Computed values

crystal; case; theory; remark; result
a-InGaZnO4 obtained at a quenching rate of 3 K ps⁻¹; "O atom (bonded to 3 In and 1 Zn; 3.13 Å from the defect) at an O vacancy (charge +2; the missing O was bonded to 1 In, 1 Ga and 1 Zn; nearest metals In at 2.1 Å, Ga at 2.4 Å, Zn at 2.7 Å, Ga at 3.6 Å and Ga at 3.7 Å)"; LAK on r2SCAN geometries; "such values missed their lab check; a learned potential made the glass; includes a lasting rearrangement of the glass; the sign means little, as η is near 1"; ¹⁷O quadrupole coupling constant (C_Q) -3.01 MHz
gallium zinc oxide (amorphous, 5 Ga per 1 Zn); "O atom (bonded to 3 Ga; 3.61 Å from the defect) at an O vacancy (charge 0; the missing O was bonded to 3 Ga; nearest metals Ga at 1.4 Å, Ga at 1.6 Å, Ga at 2.0 Å, Ga at 2.8 Å and Zn at 3.1 Å)"; LAK on r2SCAN geometries; "such values missed their lab check; a learned potential made the glass"; ¹⁷O quadrupole coupling constant (C_Q) 4.04 MHz
indium gallium oxide (amorphous, 2 In per 1 Ga); "O atom (bonded to 2 In and 1 Ga; 3.00 Å from the defect) at interstitial H (charge -1; as H on metal; nearest metals Ga at 1.6 Å, In at 2.5 Å, In at 2.8 Å, In at 3.0 Å and Ga at 3.2 Å)"; LAK on r2SCAN geometries; "such values missed their lab check; a learned potential made the glass; usually not the lowest form at this charge"; ¹⁷O quadrupole coupling constant (C_Q) 4.35 MHz
In2O3 (amorphous); "O atom (bonded to 3 In; 2.82 Å from the defect) at interstitial H (charge -1; as a hydroxyl; nearest metals In at 2.5 Å, In at 2.6 Å, In at 2.8 Å, In at 2.8 Å and In at 3.0 Å)"; r²SCAN; "such values missed their lab check; a learned potential made the glass; it may ionize in a larger cell; metals trap two of the electrons, and in HSE06 such forms are almost never as stable as charge +1; includes a lasting rearrangement of the glass"; "¹⁷O quadrupole coupling constant (C_Q) 3.46 MHz; asymmetry parameter η of the electric field gradient tensor 0.21"
indium gallium oxide (amorphous, 1 In per 5 Ga); "O atom (bonded to 3 Ga; to 1 In and 2 Ga without the defect; 3.96 Å from the defect) at an O vacancy (charge +2; the missing O was bonded to 3 Ga; nearest metals Ga at 2.1 Å, Ga at 2.4 Å, Ga at 3.0 Å, Ga at 3.1 Å and Ga at 3.6 Å)"; HSE06 on r2SCAN geometries; "such values missed their lab check; a learned potential made the glass; includes a lasting rearrangement of the glass"; ¹⁷O quadrupole coupling constant (C_Q) 2.81 MHz
amorphous 1:2:1 indium-gallium-zinc oxide; "O atom (bonded to 2 Ga and 1 Zn; 2.83 Å from the defect) at an O vacancy with one H 3.9 Å away (charge -1; as H on metal; the missing O was bonded to 1 In and 2 Ga; the metals nearest to the vacant site are In at 1.4 Å, Ga at 1.7 Å, Zn at 2.2 Å, Ga at 2.8 Å and Zn at 3.6 Å)"; LAK on r2SCAN geometries; "such values missed their lab check; a learned potential made the glass; metals trap two of the electrons, and in HSE06 such forms are almost never as stable as charge +1"; ¹⁷O quadrupole coupling constant (C_Q) 3.80 MHz
amorphous 1:1:2 indium-gallium-zinc oxide; "O atom (bonded to 2 Ga and 1 Zn; 3.58 Å from the defect) at interstitial H (charge -1; as H on metal; nearest metals Ga at 1.7 Å, In at 1.9 Å, Zn at 2.8 Å, Zn at 2.9 Å and Zn at 3.2 Å)"; r²SCAN; "such values missed their lab check; a learned potential made the glass; usually not the lowest form at this charge"; "¹⁷O quadrupole coupling constant (C_Q) 5.57 MHz; asymmetry parameter η of the electric field gradient tensor 0.13"
amorphous In-Ga-Zn oxide (In:Ga:Zn = 5:1:3); O atom (bonded to 4 In at 2.14 to 2.38 Å), defect-free, quenched sample 5; LAK on r2SCAN geometries; "such values missed their lab check; a learned potential made the glass"; ¹⁷O quadrupole coupling constant (C_Q) 1.15 MHz
gallium zinc oxide (amorphous, 2 Ga per 1 Zn); O atom (bonded to 2 Ga and 1 Zn at 1.84 to 2.01 Å), no defects, quench #7; LAK on r2SCAN geometries; "such values missed their lab check; a learned potential made the glass"; ¹⁷O quadrupole coupling constant (C_Q) 5.26 MHz
amorphous In-Ga-Zn oxide (In:Ga:Zn = 1:4:1); "O atom (bonded to 2 In, 1 Ga and 1 Zn; 3.52 Å from the defect) at an O vacancy (charge +2; the missing O was bonded to 3 Ga; nearest metals Ga at 2.4 Å, Ga at 2.8 Å, Ga at 2.9 Å, Ga at 3.2 Å and Ga at 3.3 Å)"; LAK on r2SCAN geometries; "such values missed their lab check; a learned potential made the glass; includes a lasting rearrangement of the glass"; ¹⁷O quadrupole coupling constant (C_Q) 2.26 MHz
amorphous 2:1:3 indium-gallium-zinc oxide; "O atom (bonded to 1 In, 1 Ga and 2 Zn; 3.85 Å from the defect) at an O vacancy holding two H (charge +2; as one H on metal and a hydroxyl; the missing O was bonded to 4 In; nearest metals In at 2.2 Å, In at 2.2 Å, In at 2.5 Å, Zn at 3.0 Å and In at 3.1 Å)"; r²SCAN; "such values missed their lab check; a learned potential made the glass; includes a lasting rearrangement of the glass"; "¹⁷O quadrupole coupling constant (C_Q) -2.97 MHz; asymmetry parameter η of the electric field gradient tensor 0.89"
amorphous In-Zn oxide (In:Zn = 1:3); "O atom (bonded to 1 In and 3 Zn; 3.35 Å from the defect) (the higher in coupling of 2 such) at an O vacancy holding one H (charge -1; as H on metal; the missing O was bonded to 1 In and 3 Zn; nearest metals Zn at 1.5 Å, Zn at 1.9 Å, In at 2.2 Å, Zn at 2.7 Å and Zn at 2.9 Å)"; LAK on r2SCAN geometries; "such values missed their lab check; a learned potential made the glass; it may ionize in a larger cell; metals trap two of the electrons, and in HSE06 such forms are almost never as stable as charge +1"; ¹⁷O quadrupole coupling constant (C_Q) -2.39 MHz
amorphous 2:3:1 indium-gallium-zinc oxide; "O atom (bonded to 1 In, 1 Ga and 1 Zn; to 2 In, 1 Ga and 1 Zn without the defect; 3.46 Å from the defect) at an O vacancy (charge +2; the missing O was bonded to 3 In and 1 Ga; nearest metals In at 2.4 Å, In at 2.4 Å, In at 2.5 Å, Ga at 2.6 Å and Ga at 2.6 Å)"; r²SCAN; "such values missed their lab check; a learned potential made the glass; includes a lasting rearrangement of the glass"; "¹⁷O quadrupole coupling constant (C_Q) -4.70 MHz; asymmetry parameter η of the electric field gradient tensor 0.76"
amorphous 10:1:1 indium-gallium-zinc oxide; "O atom (bonded to 4 In; 3.38 Å from the defect) at an O vacancy (charge 0; the missing O was bonded to 3 In and 1 Zn; nearest metals In at 2.1 Å, In at 2.1 Å, Zn at 2.6 Å, In at 2.9 Å and Zn at 3.7 Å)"; r²SCAN; "such values missed their lab check; a learned potential made the glass; the sign means little, as η is near 1"; "¹⁷O quadrupole coupling constant (C_Q) -2.56 MHz; asymmetry parameter η of the electric field gradient tensor 0.93"
gallium zinc oxide (amorphous, 1 Ga per 2 Zn); O atom (bonded to 3 Ga at 1.81 to 2.03 Å), no defects, quench #5; r2SCAN with semicore states; "such values missed their lab check; a learned potential made the glass; the sign means little, as η is near 1"; ¹⁷O quadrupole coupling constant (C_Q) 4.06 MHz
amorphous In-Zn oxide (In:Zn = 1:5); "O atom (neighbours Zn at 1.98 Å (which has 4 O), Zn at 2.02 Å (4 O), In at 2.18 Å (5 O), In at 2.34 Å (5 O); 2.62 Å from the defect) at an O vacancy holding one H (charge +1; as H on metal; the missing O was bonded to 2 In and 1 Zn; nearest metals Zn at 2.0 Å, In at 2.1 Å, In at 2.5 Å, Zn at 2.8 Å and Zn at 3.2 Å)"; LAK on r2SCAN geometries; "such values missed their lab check; a learned potential made the glass; the sign means little, as η is near 1"; "¹⁷O quadrupole coupling constant (C_Q) -2.25 MHz; asymmetry parameter η of the electric field gradient tensor 0.87"
amorphous 4:1:1 indium-gallium-zinc oxide; O atom (bonded to 1 In, 1 Ga and 2 Zn at 1.94 to 2.11 Å), no defects, quench #6; r2SCAN with semicore states; "such values missed their lab check; a learned potential made the glass; the sign means little, as η is near 1"; ¹⁷O quadrupole coupling constant (C_Q) 1.55 MHz
amorphous In-Zn oxide (In:Zn = 2:1); "O atom (bonded to 3 In and 1 Zn; 3.65 Å from the defect) (the lower in coupling of 2 such) at interstitial H (charge -1; as a hydroxyl; nearest metals Zn at 2.5 Å, In at 2.5 Å, Zn at 2.5 Å, In at 2.9 Å and Zn at 3.1 Å)"; LAK on r2SCAN geometries; "such values missed their lab check; a learned potential made the glass; it may ionize in a larger cell; metals trap two of the electrons, and in HSE06 such forms are almost never as stable as charge +1"; ¹⁷O quadrupole coupling constant (C_Q) -2.44 MHz
amorphous 3:2:1 indium-gallium-zinc oxide; "O atom (bonded to 2 In and 1 Ga; 3.00 Å from the defect) at an O vacancy (charge +2; the missing O was bonded to 2 In, 1 Ga and 1 Zn; nearest metals In at 2.5 Å, Zn at 2.5 Å, In at 2.6 Å, Ga at 3.1 Å and Ga at 3.1 Å)"; LAK on r2SCAN geometries; "such values missed their lab check; a learned potential made the glass"; ¹⁷O quadrupole coupling constant (C_Q) 5.86 MHz
amorphous Ga-Zn oxide (Ga:Zn = 1:5); "O atom (bonded to 1 Ga and 3 Zn; 3.36 Å from the defect) at interstitial H (charge +1; as a hydroxyl; nearest metals Zn at 2.5 Å, Ga at 2.5 Å, Zn at 2.5 Å, Zn at 2.6 Å and Zn at 2.7 Å)"; HSE06 on r2SCAN geometries; "such values missed their lab check; a learned potential made the glass"; ¹⁷O quadrupole coupling constant (C_Q) 1.49 MHz
amorphous In-Ga oxide (In:Ga = 1:2); "O atom (bonded to 1 In and 2 Ga; 2.85 Å from the defect) at an O vacancy holding one H (charge -1; as H on metal; the missing O was bonded to 1 In and 3 Ga; nearest metals Ga at 1.7 Å, Ga at 1.9 Å, Ga at 2.2 Å, In at 2.5 Å and Ga at 3.4 Å)"; r²SCAN; "such values missed their lab check; a learned potential made the glass; it may ionize in a larger cell; metals trap two of the electrons, and in HSE06 such forms are almost never as stable as charge +1"; "¹⁷O quadrupole coupling constant (C_Q) 4.79 MHz; asymmetry parameter η of the electric field gradient tensor 0.33"
indium zinc oxide (amorphous, 5 In per 1 Zn); "O atom (bonded to 3 In and 1 Zn; 3.23 Å from the defect) at an O vacancy (charge +2; the missing O was bonded to 3 In; nearest metals In at 2.3 Å, In at 2.5 Å, In at 3.2 Å, In at 3.6 Å and In at 3.7 Å)"; r²SCAN; "such values missed their lab check; a learned potential made the glass; includes a lasting rearrangement of the glass"; "¹⁷O quadrupole coupling constant (C_Q) 2.28 MHz; asymmetry parameter η of the electric field gradient tensor 0.69"
indium zinc oxide (amorphous, 1 In per 2 Zn); O atom (bonded to 2 In and 2 Zn at 1.91 to 2.46 Å), no defects, quench #4; LAK on r2SCAN geometries; "such values missed their lab check; a learned potential made the glass"; ¹⁷O quadrupole coupling constant (C_Q) 3.53 MHz
gallium zinc oxide (amorphous, 1 Ga per 1 Zn); O atom (bonded to 1 Ga and 2 Zn at 1.79 to 1.95 Å), no defects, quench #7; LAK on r2SCAN geometries; "such values missed their lab check; a learned potential made the glass; the sign means little, as η is near 1"; ¹⁷O quadrupole coupling constant (C_Q) -3.94 MHz
amorphous 3:1:1 indium-gallium-zinc oxide; "O atom (bonded to 3 In and 1 Zn; to 3 In without the defect; 3.33 Å from the defect) at an O vacancy (charge 0; the missing O was bonded to 3 In and 1 Zn; nearest metals In at 1.8 Å, In at 2.1 Å, Zn at 2.4 Å, In at 2.4 Å and Ga at 2.9 Å)"; r²SCAN; "such values missed their lab check; a learned potential made the glass"; "¹⁷O quadrupole coupling constant (C_Q) 2.66 MHz; asymmetry parameter η of the electric field gradient tensor 0.84"
amorphous Ga2O3; "O atom (bonded to 3 Ga; 3.05 Å from the defect) at an O vacancy (charge 0; the missing O was bonded to 3 Ga; nearest metals Ga at 1.4 Å, Ga at 1.5 Å, Ga at 2.8 Å, Ga at 3.2 Å and Ga at 3.3 Å)"; r²SCAN; "such values missed their lab check; a learned potential made the glass"; "¹⁷O quadrupole coupling constant (C_Q) 6.07 MHz; asymmetry parameter η of the electric field gradient tensor 0.70"
indium gallium oxide (amorphous, 3 In per 1 Ga); O atom (bonded to 4 In at 2.09 to 2.33 Å), no defects, quench #7; LAK on r2SCAN geometries; "such values missed their lab check; a learned potential made the glass"; ¹⁷O quadrupole coupling constant (C_Q) -2.10 MHz